| Compound | Symmetry | System | measured | Method | Calculated band gap [eV] |
|---|---|---|---|---|---|
| orthorhombic La₂TiO₅ | - | - | - | hybrid DFT (HSE06) | 5.12 |
| Ge₄Te₃Se | P2/c | - | - | hybrid DFT (HSE06) | 0.59 |
| SrTa₂Sb₂O₉ | Fmm2 | - | - | hybrid DFT (HSE06) | 3.04 |
| Cu₂GaAlSe₄ | I-4 | - | CuAl0.5Ga0.5Se2 (alloy): band gap = 2.21 eV (single crystal, 10 K, from A exciton series, wavelength-modulated reflectivity) | DD-r²SCANH with spin-orbit coupling | 1.79 |
| defect chalcopyrite ZnGa2Te4 | I-4 | - | band gap = 1.35 eV (defect chalcopyrite, 298 K, structure uncertain) | hybrid DFT (HSE06) | 1.80 |
| CuZn₂GaS₄ | I-42m | - | - | hybrid DFT (HSE06) | 2.63 |
| La₃MgBi₅ | P6₃/mcm | - | - | r²SCAN+rVV10 | 0.00 |
| Gd₂Mo₃O₁₂ | P-42₁m | - | - | hybrid DFT (HSE06) | 5.09 |
| SrCd4Sn2 | P42/mnm | - | - | DFT (r2SCAN) | 0.00 |
| triclinic Mn₄Al₁₁ | - | - | - | DFT (r2SCAN) | 0.00 |
| Na₆ZnBr₈ | Fm-3m | - | - | hybrid DFT (HSE06) | 4.75 |
| CaO₂ | I4/mmm | - | - | GW (G0W0@r²SCAN) | 6.42 |
| HfZr₅C₅ | C2/m | - | - | DFT (r2SCAN) | 0.00 |
| TaNbO₂N₂ | P2₁ | - | - | evGW0 | 2.76 |
| CdSc2O4 | Pnma | - | - | DD-RSH-CAM with spin-orbit coupling | 4.98 |
| AlTaO₄ | C2/m | - | - | an optimally tuned hybrid with spin-orbit coupling | 6.84 |
| CaZn₂P₂ | P-3m1 | - | - | hybrid DFT (HSE06) | 1.52 |
| Ti₃C₂ | P-3m1 | no spin | - | DFT (r2SCAN) | 0.00 |
| Sc₃AlO₆ | R3 | - | - | evGW0 | 7.64 |
| Ba₂CuO₂Se | C2/m | - | - | hybrid DFT (HSE06) | 1.53 |
| Ba₂Ir₃O₉ | I23 | - | - | DFT (r2SCAN) | 0.00 |
| Sr₄Bi₂O | I4mm | - | - | hybrid DFT (HSE06) | 1.44 |
| Ir₂HfSi | Cmcm | - | - | DFT (r2SCAN) | 0.00 |
| InB3O6 | Ibam | - | - | DD-r²SCANH with spin-orbit coupling | 6.01 |